First-principles data

Q: What does DFT-HSE06 give for the (110) surface of Fe₄Pt₃Ni (P4/mmm, no. 123) (9.4 Å film)?
A: The density of states within about 0.2 eV of the Fermi level is 0.352 states/eV per atom, the spin polarisation near the Fermi level is -37.28 % and the largest spin moment on one atom is 3.572 μB.

Task: estimate the DFT-PBEsol result for neutral antisite Pt on the Pd sublattice (site 3 of 7) in PtPd₁₄Cu (Amm2, no. 38) (48-atom cell, from the pure elements).
Answer: formation energy -0.1 eV

Task: estimate the DFT-HSE06 result for the (010) surface of Ag₂TlAsS₄ (I222, no. 23) (13.6 Å film) (remark: doubtful).
Answer: surface energy 0.1 J/m²

Q: What does DFT-HSE06 give for a neutral Nb monovacancy (site 2 of 2) in ZrNb₅N₆ (R32, no. 155) (48-atom cell, from the pure elements) (remark: doubtful: it includes the strain energy of another functional's geometry)?
A: The formation energy is 2.2 eV.

Q: What does DFT-HSE06 give for a neutral Ga interstitial in Y₂Pt₃PdGa₂ (P3m1, no. 156) (32-atom cell, from the pure elements) (remark: doubtful: it includes the strain energy of another functional's geometry)?
A: The formation energy is -0.1 eV.

Task: estimate the DFT-r2SCAN result for a neutral N monovacancy (site 2 of 4) in Hf₄NbCN₄ (R3m, no. 160) (30-atom cell, from the pure elements) (remark: doubtful).
Answer: formation energy 2.4 eV

Task: estimate the DFT-r2SCAN result for the (110) surface of PtPd₅Ag₄ (P4/mmm, no. 123) (3.9 Å film) (remark: doubtful).
Answer: density of states within about 0.2 eV of the Fermi level 1.078 states/eV per atom

Task: estimate the DFT-HSE06 result for a Ga dopant on a Te site (site 1 of 3) in monoclinic arsenic tritelluride (1 in 18).
Answer: calculated gap between filled and empty levels 0.000 eV

Q: What does DFT-r2SCAN give for Sc₂Pd₈Te (P4/mmm, no. 123)?
A: The lattice constant a is 4.031 Å and the lattice constant c is 11.32 Å.

Q: What does DFT-HSE06 give for a Ni dopant on a Si site in Si₂CN₄ (Pc, no. 7) (1 in 8) (remark: doubtful: the cell isn't fully relaxed)?
A: The calculated widest gap near the Fermi level is 2.683 eV, the calculated gap between filled and empty levels is 0.809 eV, the net spin moment of the cell is 4 μB and the largest spin moment on one atom is 1.943 μB.

Q: What does OFR2 give for neutral Ar at an interstitial site in AgSn₂TeSe₃ (R3̄m, no. 166) (28-atom cell, from the pure elements) (remark: doubtful: it includes the strain energy of another functional's geometry)?
A: The formation energy is 0.6 eV.

Q: What does DFT-HSE06 give for the (112̄0) surface of LuTlS₂ (R3̄m, no. 166) (3.9 Å film)?
A: The calculated band gap is 3.3 eV.